Relaxed structures from a DFT study of C on Si's site at the Frank partial of vacancy type in Si (Fd-3m)

They can include metastable forms and reference structures, such as a clean host or a free molecule. Learned potentials proposed many of the starting structures, and made any amorphous part.

The defect in the dipole's cell (CSi615), relaxed in r2SCAN:
616
Lattice="21.269 -20.057 -2.2998 19.0102 20.057 1.6686 0 0 15.3992" pbc="T T T"
Si 31.859 -7.043 -0.556
Si 34.038 -6.044 -0.589
Si 34.046 -3.649 -0.615
Si 29.578 -3.13 -0.62
Si 36.282 -2.788 -0.624
Si 27.46 -6.739 -0.454
Si 22.999 -13.376 -0.362
Si 23.03 -11.022 -0.366
Si 29.713 -10.581 -0.444
Si 25.258 -10.145 -0.394
Si 25.288 -7.784 -0.394
Si 20.737 -7.295 -0.355
Si 27.472 -4.343 -0.448
Si 22.927 -4.207 -0.361
Si 18.642 -1.137 -0.387
Si 18.44 -17.277 -0.341
Si 20.714 -16.521 -0.348
Si 20.744 -14.169 -0.342
Si 16.185 -13.325 -0.304
Si 16.2 -10.962 -0.295
Si 18.482 -10.34 -0.329
Si 18.498 -8.021 -0.335
Si 14.024 -6.882 -0.295
Si 20.73 -4.989 -0.349
Si 14.041 -4.547 -0.329
Si 16.347 -4.165 -0.343
Si 22.745 -1.928 -0.283
Si 24.855 -1.12 -0.308
Si 11.763 -9.72 -0.198
Si 11.734 -7.33 -0.166
Si 7.362 -6.059 -0.086
Si 24.809 1.14 -0.127
Si 7.395 -3.639 -0.043
Si 9.664 -2.888 -0.048
Si 2.822 -0.382 0.042
Si 27.088 1.359 -0.006
Si 7.316 0.441 0.131
Si 9.552 -0.347 0.242
Si 30.703 0.356 1.056
Si 32.948 -0.425 1.18
Si 30.723 -3.874 1.316
Si 32.906 -2.861 1.304
Si 13.198 -1.371 1.271
Si 39.703 -0.38 1.302
Si 37.455 0.395 1.276
Si 30.716 -6.303 1.367
Si 15.48 -1.136 1.425
Si 30.614 2.897 1.363
Si 32.884 3.649 1.361
Si 32.921 6.069 1.404
Si 26.371 -13.244 1.537
Si 26.397 -10.865 1.526
Si 28.569 -9.845 1.478
Si 28.597 -7.446 1.466
Si 24.122 -7.128 1.54
Si 26.302 -3.845 1.532
Si 15.432 1.129 1.531
Si 28.556 7.344 1.483
Si 28.525 9.733 1.515
Si 21.864 -17.285 1.575
Si 24.122 -16.484 1.568
Si 17.32 -14.125 1.612
Si 24.144 -14.119 1.561
Si 19.597 -13.421 1.588
Si 19.625 -11.082 1.591
Si 21.878 -10.31 1.565
Si 15.11 -10.098 1.638
Si 21.897 -7.978 1.566
Si 15.108 -7.753 1.626
Si 17.397 -7.242 1.593
Si 17.419 -4.944 1.584
Si 24.117 -4.801 1.557
Si 19.637 -4.226 1.58
Si 12.971 -3.657 1.594
Si 19.612 -1.92 1.571
Si 21.752 -1.148 1.642
Si 17.54 1.946 1.605
Si 26.253 4.55 1.641
Si 26.269 6.887 1.609
Si 21.797 8.014 1.645
Si 21.808 10.338 1.644
Si 24.086 10.97 1.615
Si 24.098 13.334 1.624
Si 12.837 -10.652 1.71
Si 26.052 -1.564 1.672
Si 21.69 1.15 1.688
Si 17.363 4.225 1.679
Si 23.949 4.172 1.658
Si 12.777 4.425 1.742
Si 19.563 5.004 1.671
Si 19.552 7.309 1.676
Si 14.994 7.808 1.716
Si 15.025 10.168 1.716
Si 17.254 11.041 1.686
Si 17.283 13.393 1.682
Si 19.541 14.18 1.663
Si 19.567 16.533 1.668
Si 21.84 17.29 1.66
Si 8.418 -7.004 1.823
Si 10.662 -6.373 1.785
Si 10.666 -3.952 1.834
Si 23.834 1.904 1.787
Si 12.802 6.804 1.756
Si 10.565 10.609 1.768
Si 3.98 -3.555 1.909
Si 6.251 -2.804 1.899
Si 3.997 2.804 1.944
Si 10.695 3.15 1.936
Si 6.232 3.667 1.936
Si 6.242 6.063 1.911
Si 8.418 7.068 1.88
Si 6.198 -0.388 2.029
Si 27.669 0.132 1.994
Si 3.961 0.409 1.979
Si 10.577 0.678 2.225
Si 29.703 -0.666 2.937
Si 12.619 -0.127 3.143
Si 34.071 0.403 3.134
Si 34.041 -3.646 3.235
Si 29.584 -3.126 3.238
Si 36.279 -2.788 3.226
Si 36.311 -0.393 3.187
Si 31.853 -7.037 3.294
Si 34.034 -6.041 3.261
Si 34.029 2.817 3.269
Si 36.3 3.567 3.259
Si 29.62 3.966 3.331
Si 31.868 7.016 3.346
Si 29.702 -10.561 3.405
Si 27.474 -6.769 3.42
Si 27.502 -4.391 3.437
Si 16.456 -1.9 3.383
Si 29.625 6.385 3.383
Si 18.44 -17.277 3.509
Si 20.714 -16.522 3.502
Si 20.743 -14.17 3.509
Si 22.999 -13.377 3.489
Si 16.186 -13.324 3.546
Si 23.03 -11.024 3.486
Si 18.482 -10.341 3.521
Si 25.257 -10.146 3.458
Si 18.498 -8.022 3.515
Si 25.288 -7.785 3.459
Si 20.736 -7.295 3.496
Si 20.727 -4.989 3.503
Si 14.038 -4.551 3.522
Si 16.343 -4.17 3.508
Si 22.927 -4.211 3.496
Si 18.597 -1.137 3.488
Si 18.538 1.162 3.538
Si 14.227 1.582 3.454
Si 25.182 7.756 3.543
Si 25.178 10.104 3.531
Si 27.449 10.663 3.459
Si 16.2 -10.962 3.555
Si 14.02 -6.885 3.557
Si 22.758 -1.933 3.568
Si 24.866 -1.117 3.645
Si 20.678 1.935 3.601
Si 27.318 3.664 3.573
Si 13.978 3.868 3.64
Si 20.653 4.24 3.593
Si 16.169 4.817 3.616
Si 22.874 4.949 3.587
Si 16.163 7.145 3.632
Si 22.893 7.246 3.577
Si 18.39 7.992 3.607
Si 18.407 10.324 3.606
Si 13.883 10.89 3.646
Si 20.666 11.081 3.579
Si 13.908 13.267 3.634
Si 20.689 13.424 3.581
Si 16.137 14.137 3.61
Si 22.963 14.136 3.557
Si 16.156 16.5 3.602
Si 18.416 17.298 3.595
Si 11.761 -9.722 3.653
Si 11.731 -7.332 3.685
Si 24.831 1.145 3.731
Si 11.666 7.502 3.693
Si 11.701 9.892 3.688
Si 7.363 -6.059 3.764
Si 7.396 -3.639 3.806
Si 9.665 -2.888 3.802
Si 9.557 6.337 3.805
Si 2.821 -0.381 3.892
Si 0.573 0.394 3.867
Si 27.108 1.375 3.873
Si 7.368 2.881 3.864
Si 9.548 3.901 3.854
Si 7.316 0.442 3.979
Si 9.552 -0.347 4.091
Si 30.727 0.365 4.918
Si 32.962 -0.424 5.038
Si 13.198 -1.371 5.133
Si 37.452 0.395 5.126
Si 30.715 -6.3 5.223
Si 30.722 -3.87 5.175
Si 32.907 -2.86 5.159
Si 39.701 -0.38 5.151
Si 30.618 2.901 5.214
Si 32.887 3.651 5.212
Si 28.569 -9.844 5.345
Si 28.598 -7.443 5.348
Si 15.48 -1.139 5.299
Si 32.922 6.07 5.254
Si 28.555 7.342 5.333
Si 21.864 -17.285 5.425
Si 24.122 -16.483 5.419
Si 24.144 -14.118 5.412
Si 19.598 -13.421 5.439
Si 26.371 -13.243 5.389
Si 19.625 -11.081 5.441
Si 26.397 -10.863 5.379
Si 21.879 -10.309 5.416
Si 21.898 -7.977 5.417
Si 17.397 -7.242 5.444
Si 24.122 -7.125 5.395
Si 17.419 -4.944 5.435
Si 24.118 -4.798 5.415
Si 19.636 -4.225 5.432
Si 26.303 -3.842 5.392
Si 12.971 -3.658 5.446
Si 19.611 -1.92 5.425
Si 15.432 1.127 5.386
Si 28.524 9.731 5.366
Si 17.32 -14.125 5.463
Si 15.109 -10.1 5.488
Si 15.108 -7.754 5.476
Si 21.751 -1.148 5.487
Si 21.689 1.15 5.532
Si 17.54 1.945 5.462
Si 17.363 4.224 5.533
Si 23.948 4.171 5.517
Si 26.253 4.548 5.504
Si 19.562 5.003 5.523
Si 26.268 6.885 5.464
Si 19.552 7.308 5.528
Si 21.796 8.016 5.513
Si 21.808 10.339 5.503
Si 17.255 11.041 5.535
Si 24.086 10.97 5.463
Si 24.099 13.334 5.472
Si 17.283 13.394 5.531
Si 19.541 14.18 5.509
Si 19.567 16.533 5.516
Si 21.84 17.29 5.509
Si 12.836 -10.654 5.56
Si 10.661 -6.373 5.636
Si 26.046 -1.565 5.63
Si 23.833 1.902 5.635
Si 12.776 4.425 5.589
Si 12.803 6.804 5.603
Si 14.995 7.808 5.564
Si 15.025 10.168 5.564
Si 10.562 10.615 5.618
Si 8.417 -7.005 5.673
Si 10.666 -3.952 5.685
Si 6.251 -2.803 5.748
Si 8.414 7.081 5.728
Si 3.98 -3.555 5.758
Si 3.961 0.41 5.828
Si 3.997 2.805 5.793
Si 10.694 3.151 5.783
Si 6.232 3.669 5.785
Si 6.241 6.067 5.76
Si 6.199 -0.388 5.878
Si 27.672 0.13 5.864
Si 10.57 0.681 6.072
Si 29.712 -0.655 6.793
Si 36.314 -0.393 7.041
Si 12.608 -0.12 6.993
Si 34.075 0.404 6.992
Si 31.86 -7.042 7.142
Si 34.039 -6.043 7.11
Si 34.047 -3.648 7.085
Si 29.58 -3.113 7.096
Si 36.282 -2.788 7.076
Si 34.029 2.818 7.121
Si 36.301 3.568 7.11
Si 16.492 -1.898 7.248
Si 29.617 3.96 7.184
Si 29.622 6.381 7.233
Si 31.866 7.013 7.196
Si 23 -13.375 7.34
Si 23.031 -11.02 7.338
Si 29.714 -10.582 7.252
Si 25.258 -10.141 7.31
Si 25.29 -7.778 7.314
Si 20.737 -7.293 7.346
Si 27.463 -6.731 7.296
Si 27.47 -4.331 7.33
Si 14.221 1.584 7.304
Si 27.449 10.662 7.309
Si 18.441 -17.276 7.36
Si 20.715 -16.521 7.353
Si 20.745 -14.169 7.359
Si 16.185 -13.324 7.396
Si 16.201 -10.962 7.405
Si 18.482 -10.339 7.372
Si 18.499 -8.021 7.366
Si 14.023 -6.883 7.408
Si 20.73 -4.987 7.355
Si 14.041 -4.548 7.373
Si 16.347 -4.166 7.361
Si 22.926 -4.203 7.352
Si 22.744 -1.924 7.424
Si 18.645 -1.139 7.367
Si 18.546 1.159 7.391
Si 20.683 1.935 7.45
Si 27.317 3.645 7.434
Si 20.654 4.238 7.446
Si 22.897 7.224 7.439
Si 25.179 7.762 7.391
Si 25.175 10.108 7.38
Si 20.662 11.091 7.429
Si 20.687 13.431 7.43
Si 22.963 14.137 7.406
Si 18.416 17.298 7.443
Si 11.762 -9.721 7.503
Si 11.733 -7.332 7.535
Si 13.975 3.871 7.49
Si 16.165 4.82 7.466
Si 22.883 4.918 7.461
Si 16.161 7.147 7.481
Si 11.667 7.501 7.54
Si 18.388 7.993 7.457
Si 11.701 9.892 7.534
Si 18.406 10.325 7.455
Si 13.883 10.89 7.494
Si 13.908 13.267 7.482
Si 16.137 14.137 7.458
Si 16.156 16.501 7.45
Si 7.362 -6.058 7.614
Si 24.851 -1.126 7.607
Si 24.812 1.138 7.586
Si 9.558 6.337 7.648
Si 7.395 -3.638 7.656
Si 9.664 -2.887 7.652
Si 2.821 -0.381 7.74
Si 0.572 0.394 7.716
Si 27.087 1.352 7.743
Si 7.367 2.881 7.712
Si 9.548 3.902 7.7
Si 7.315 0.442 7.829
Si 9.55 -0.346 7.94
Si 30.725 0.366 8.775
Si 32.959 -0.426 8.893
Si 30.73 -3.878 9.019
Si 32.912 -2.863 9.008
Si 13.185 -1.369 8.975
Si 39.703 -0.38 9.002
Si 37.454 0.395 8.979
Si 30.721 -6.309 9.069
Si 15.464 -1.136 9.135
Si 30.616 2.899 9.067
Si 32.886 3.651 9.064
Si 32.921 6.069 9.105
Si 26.372 -13.248 9.237
Si 26.399 -10.871 9.225
Si 28.577 -9.866 9.183
Si 28.614 -7.475 9.179
Si 24.121 -7.128 9.246
Si 15.43 1.129 9.233
Si 28.553 7.34 9.184
Si 28.524 9.73 9.217
Si 21.865 -17.286 9.275
Si 24.123 -16.486 9.268
Si 17.321 -14.124 9.313
Si 24.144 -14.121 9.26
Si 19.598 -13.419 9.289
Si 19.627 -11.079 9.292
Si 21.878 -10.307 9.268
Si 15.11 -10.098 9.338
Si 21.899 -7.973 9.267
Si 15.111 -7.752 9.327
Si 17.402 -7.237 9.295
Si 17.424 -4.939 9.286
Si 24.113 -4.802 9.272
Si 19.644 -4.217 9.285
Si 26.25 -3.769 9.301
Si 12.968 -3.657 9.294
Si 19.679 -1.916 9.312
Si 17.538 1.949 9.309
Si 26.246 4.561 9.343
Si 26.264 6.895 9.31
Si 21.805 10.348 9.348
Si 24.085 10.973 9.313
Si 24.098 13.336 9.322
Si 12.835 -10.656 9.41
Si 21.84 -1.147 9.4
Si 21.695 1.147 9.38
Si 23.959 4.12 9.396
Si 17.359 4.227 9.381
Si 12.775 4.426 9.439
Si 19.559 5.002 9.373
Si 19.55 7.309 9.377
Si 14.993 7.809 9.414
Si 21.791 8.027 9.355
Si 15.024 10.169 9.414
Si 17.253 11.042 9.385
Si 17.282 13.394 9.38
Si 19.539 14.183 9.36
Si 19.566 16.534 9.366
Si 21.84 17.29 9.359
Si 8.417 -7.003 9.522
Si 10.66 -6.373 9.485
Si 10.664 -3.953 9.534
Si 23.858 1.834 9.537
Si 12.802 6.805 9.453
Si 10.566 10.609 9.467
Si 3.98 -3.554 9.608
Si 6.251 -2.803 9.598
Si 3.997 2.804 9.643
Si 10.693 3.152 9.632
Si 6.232 3.667 9.634
Si 6.242 6.063 9.609
Si 8.419 7.068 9.576
Si 25.859 -1.495 9.732
Si 6.198 -0.388 9.728
Si 27.622 0.093 9.737
Si 3.96 0.409 9.678
Si 10.57 0.682 9.922
Si 29.684 -0.671 10.629
Si 12.61 -0.12 10.842
Si 34.074 0.402 10.845
Si 34.048 -3.649 10.936
Si 29.581 -3.136 10.937
Si 36.283 -2.789 10.927
Si 36.314 -0.394 10.892
Si 31.861 -7.044 10.993
Si 34.04 -6.044 10.961
Si 34.031 2.817 10.971
Si 36.302 3.568 10.96
Si 29.603 3.948 11.035
Si 31.862 7.009 11.046
Si 29.713 -10.581 11.104
Si 27.479 -6.789 11.115
Si 27.501 -4.416 11.131
Si 16.46 -1.901 11.08
Si 29.616 6.374 11.084
Si 18.441 -17.278 11.209
Si 20.715 -16.522 11.202
Si 20.744 -14.172 11.208
Si 23 -13.38 11.189
Si 16.19 -13.316 11.245
Si 23.03 -11.027 11.185
Si 18.495 -10.318 11.221
Si 25.258 -10.154 11.156
Si 18.523 -7.992 11.214
Si 25.29 -7.796 11.157
Si 20.768 -7.243 11.195
Si 20.773 -4.92 11.204
Si 14.037 -4.55 11.221
Si 16.342 -4.169 11.208
Si 22.981 -4.097 11.2
Si 18.602 -1.136 11.187
Si 18.543 1.164 11.237
Si 14.222 1.585 11.153
Si 25.178 7.765 11.241
Si 25.176 10.11 11.23
Si 27.449 10.664 11.158
Si 16.21 -10.95 11.254
Si 14.02 -6.884 11.256
Si 23.09 -1.776 11.294
Si 20.686 1.93 11.3
Si 27.29 3.669 11.271
Si 13.974 3.871 11.34
Si 20.652 4.235 11.293
Si 16.164 4.82 11.316
Si 22.871 4.947 11.286
Si 16.16 7.148 11.331
Si 22.893 7.247 11.276
Si 18.387 7.993 11.306
Si 18.405 10.326 11.305
Si 13.884 10.889 11.345
Si 20.661 11.091 11.279
Si 13.91 13.266 11.333
Si 20.686 13.431 11.28
Si 16.138 14.137 11.309
Si 22.963 14.137 11.256
Si 16.158 16.501 11.301
Si 18.416 17.298 11.294
Si 11.761 -9.722 11.352
Si 11.731 -7.332 11.384
C 24.861 -1.064 11.361
Si 24.84 0.847 11.427
Si 11.667 7.5 11.391
Si 11.703 9.89 11.385
Si 7.362 -6.058 11.464
Si 7.395 -3.638 11.506
Si 9.664 -2.887 11.501
Si 9.559 6.333 11.501
Si 2.822 -0.381 11.591
Si 0.574 0.393 11.567
Si 27.076 1.38 11.577
Si 7.367 2.88 11.563
Si 9.548 3.9 11.551
Si 7.315 0.442 11.679
Si 9.55 -0.346 11.79
Si 30.705 0.357 12.618
Si 32.948 -0.428 12.74
Si 13.187 -1.369 12.826
Si 37.456 0.394 12.827
Si 30.72 -6.311 12.918
Si 30.728 -3.882 12.867
Si 32.909 -2.864 12.856
Si 39.704 -0.381 12.852
Si 30.615 2.896 12.916
Si 32.885 3.652 12.911
Si 28.576 -9.864 13.037
Si 28.611 -7.473 13.03
Si 26.263 -3.803 13.033
Si 25.868 -1.517 12.988
Si 15.466 -1.137 12.985
Si 32.924 6.073 12.954
Si 28.552 7.341 13.033
Si 21.864 -17.286 13.124
Si 24.122 -16.485 13.118
Si 24.144 -14.121 13.111
Si 19.597 -13.42 13.137
Si 26.371 -13.248 13.088
Si 19.625 -11.08 13.14
Si 26.398 -10.871 13.077
Si 21.877 -10.31 13.113
Si 21.897 -7.977 13.114
Si 17.403 -7.236 13.141
Si 24.12 -7.137 13.087
Si 17.423 -4.939 13.132
Si 24.115 -4.814 13.102
Si 19.642 -4.219 13.128
Si 12.968 -3.656 13.144
Si 19.669 -1.918 13.088
Si 21.824 -1.143 13.146
Si 15.431 1.129 13.082
Si 28.523 9.731 13.065
Si 17.32 -14.125 13.161
Si 15.112 -10.096 13.187
Si 15.113 -7.751 13.174
Si 21.688 1.15 13.242
Si 17.539 1.949 13.158
Si 23.963 4.116 13.174
Si 17.359 4.228 13.231
Si 26.248 4.564 13.196
Si 19.559 5.003 13.22
Si 26.263 6.897 13.161
Si 19.55 7.309 13.225
Si 21.792 8.027 13.204
Si 21.805 10.347 13.199
Si 17.254 11.042 13.235
Si 24.085 10.973 13.164
Si 24.098 13.336 13.173
Si 17.283 13.394 13.231
Si 19.54 14.182 13.211
Si 19.567 16.534 13.217
Si 21.84 17.29 13.209
Si 12.838 -10.651 13.258
Si 10.66 -6.373 13.335
Si 23.858 1.829 13.278
Si 12.775 4.426 13.29
Si 12.802 6.804 13.304
Si 14.993 7.809 13.264
Si 15.025 10.169 13.264
Si 10.566 10.608 13.317
Si 8.416 -7.004 13.372
Si 10.664 -3.953 13.384
Si 6.251 -2.803 13.448
Si 8.419 7.068 13.428
Si 3.98 -3.555 13.459
Si 27.6 0.087 13.507
Si 3.961 0.408 13.528
Si 3.998 2.804 13.493
Si 10.693 3.151 13.483
Si 6.233 3.666 13.485
Si 6.242 6.062 13.46
Si 6.199 -0.388 13.578
Si 10.569 0.682 13.773
Si 29.659 -0.679 14.466
Si 36.314 -0.394 14.738
Si 12.609 -0.12 14.692
Si 34.074 0.402 14.686
Si 34.029 2.817 14.818
Si 36.3 3.567 14.808
Si 16.489 -1.897 14.919
Si 29.617 3.964 14.881
Si 29.624 6.384 14.932
Si 31.867 7.016 14.895
Si 14.222 1.585 15.002
Si 27.448 10.663 15.008
Si 18.545 1.16 15.084
Si 27.315 3.652 15.111
Si 20.655 4.24 15.141
Si 22.886 4.913 15.11
Si 22.899 7.221 15.112
Si 25.18 7.762 15.092
Si 25.175 10.108 15.081
Si 20.662 11.091 15.129
Si 20.687 13.431 15.131
Si 22.963 14.137 15.107
Si 18.417 17.297 15.145
Si 20.682 1.939 15.154
Si 13.974 3.871 15.19
Si 16.164 4.821 15.166
Si 16.161 7.148 15.182
Si 11.667 7.5 15.242
Si 18.388 7.993 15.156
Si 11.703 9.89 15.237
Si 18.406 10.325 15.155
Si 13.884 10.889 15.196
Si 13.91 13.266 15.183
Si 16.138 14.136 15.159
Si 16.158 16.5 15.152
Si 0.574 0.393 15.417
Si 7.368 2.88 15.414
Si 9.549 3.899 15.403
Si 9.56 6.333 15.352
